| Compound | Theory | Remark | Valence offset (film less substrate) [eV] | Conduction offset (film less substrate) [eV] | measured |
|---|---|---|---|---|---|
| Fm-3m Ar(100) on I-42m Cu2HgGeS4(001) | r2SCAN+rVV10 with HSE06 band edges | - | -5.57 | 3.76 | - |
| Cu₂O(111) [Pn3̄m]/MgAl₂Se₄(0001) [R3̄m] interface | r2SCAN+rVV10 with HSE06 band edges | - | 0.466 | 0.460 | - |
| Fd-3m CoCr2O4(100) on F-43m GaAs(100) | r2SCAN+rVV10 with HSE06 band edges | - | -1.27 | 1.28 | - |
| K₂Te(110) [Fm3̄m]/Sr₂SnS₄(100) [Ama2] interface, coincidence cell 2 | r2SCAN+rVV10 with HSE06 band edges | - | 1.75 | 0.948 | - |
| CdS(110) [F4̄3m]/PbBi₂S₄(001) [Pnma] interface | r2SCAN+rVV10 with HSE06 band edges | - | -0.138 | 0.691 | - |
| Fm-3m NiO(100) on F-43m GaSb(110), fit 2 | r2SCAN+rVV10 with HSE06 band edges | - | -1.27 | 2.74 | - |
| GaBO₃(101̄4) [R3̄c]/Sr₄P₂O(001) [I4/mmm] interface | r2SCAN+rVV10 with HSE06 band edges | - | -5.09 | -0.690 | - |
| Bi₂Te₂Se(0001) [R3̄m]/K₃As(0001) [P6₃/mmc] interface | r2SCAN+rVV10 with HSE06 band edges | - | -0.777 | -1.21 | - |
| NaI(110) [Fm3̄m]/BaTiSi₃O₉(0001) [P6̄c2] interface | r2SCAN+rVV10 with HSE06 band edges | - | 1.70 | 1.10 | - |
| P63mc AlN(11-20) on F-43m GaP(110) | r2SCAN+rVV10 with HSE06 band edges | - | -2.22 | 1.21 | - |
| BeTe(110) [F4̄3m]/KNdS₂(0001) [R3̄m] interface, coincidence cell 2 | r2SCAN+rVV10 with HSE06 band edges | 4f levels left out | -1.71 | -2.40 | - |
| Pnma GdAlO3(001) on Fd-3m Si(110) | r2SCAN+rVV10 with HSE06 band edges | 4f levels left out | -4.33 | 1.39 | the interface of Si with GdAlO3 (hexagonal): conduction band offset = 2.1 eV (GdAlO3's edge is the higher, film, internal photoemission) |
| CaGeN₂(110) [I4̄2d]/TiO₂(100) [P4₂/mnm] interface | r2SCAN+rVV10 with HSE06 band edges | - | 1.96 | 2.60 | - |
| Aea2 Si2CN4(100) on P-3m1 CaMg2Bi2(0001) | r2SCAN+rVV10 with HSE06 band edges | - | -3.06 | 2.14 | - |
| Fm-3m LiCl(100) on R-3m LiRhO2(0001) | r2SCAN+rVV10 with HSE06 band edges | - | -2.25 | 2.26 | - |
| InGaAs₂(001) [P4̄m2] [zincblende (100)]/GaAs(100) [F4̄3m] interface, coincidence cell 2 | r2SCAN+rVV10 with HSE06 band edges | - | 0.0812 | -0.666 | - |